Simulation summary

MgSn3O4 [I4mm], neutral O vacancy (VO), cell size N_atoms = 32 | LDA | theoretical gap between filled and empty levels: 0.403 eV
Sb4Se3Te3 [Pm], As substituting for Te (site 1 of 3), 1 in 12 | LDA | theoretical gap between filled and empty levels: 0.000 eV
InS [P-6m2], neutral In vacancy (VIn) (site 2 of 2), 32-atom simulation cell, +3% equibiaxial strain parallel to (0001) | PBE+D3(BJ) (remark: doubtful: the moment doesn't fit the electron count, so bands are partly filled on this k-mesh) | theoretical gap between filled and empty levels: 0.000 eV
Pb3S2Se [P-1], neutral antisite Se on the Pb sublattice (SePb) (next to 5 S and 1 Se), cell size N_atoms = 36 | PBEsol (remark: doubtful: the moment doesn't fit the electron count, so bands are partly filled on this k-mesh) | theoretical gap between filled and empty levels: 0.000 eV
Ga3AlSb2As2 [Pmm2], neutral Ga vacancy (VGa) (site 2 of 4), cell size N_atoms = 32 | PBEsol | theoretical gap between filled and empty levels: 0.000 eV
CdHgSTe [R3m], Cl at the S position (ClS), 1-in-7 replacement | PBE | theoretical gap between filled and empty levels: 0.000 eV
SiSn [P3m1], neutral Si vacancy (site 2 of 3), 24-atom cell | PBE | theoretical gap between filled and empty levels: 0.000 eV
Ga4TeSSe2 [P3m1], Sb at the S position (SbS), 1-in-4 replacement | PBE+D3(BJ) (remark: doubtful: the moment doesn't fit the electron count, so bands are partly filled on this k-mesh) | theoretical gap between filled and empty levels: 0.000 eV
ilmenite-type MnSnO3, neutral interstitial Mn (Mn_i), cell size N_atoms = 40 | AM05 | theoretical gap between filled and empty levels: 0.000 eV
Ni3Pb2S2 [R-3m], In at the Pb position (InPb) (8-fold site), 1-in-8 replacement | r2SCAN | theoretical gap between filled and empty levels: 0.000 eV
ordered W0.5Mo0.5Se2 [P-6m2], neutral interstitial Se (Se_i), cell size N_atoms = 24 | PBE | theoretical gap between filled and empty levels: 0.000 eV
Cd2SbTaAs4 [Pmm2] | PBEsol | theoretical gap between filled and empty levels: 0.000 eV
In2GaP2As [P3m1], Cd at the In position (CdIn) (site 4 of 4), 1-in-12 replacement | PBEsol | theoretical gap between filled and empty levels: 0.000 eV
wurtzite InSb | LDA | theoretical gap between filled and empty levels: 0.000 eV
SnGeSSe3 [P3m1], Bi at the Se position (BiSe) (site 3 of 3), 1-in-12 replacement | PBE+D3(BJ) | theoretical gap between filled and empty levels: 0.000 eV
2H-MoS2 [P63/mmc], Bi at the Mo position (BiMo), +1% biaxial strain in the (0001) plane, 1/8 doping | LDA (remark: doubtful: the moment doesn't fit the electron count, so bands are partly filled on this k-mesh) | theoretical gap between filled and empty levels: 0.000 eV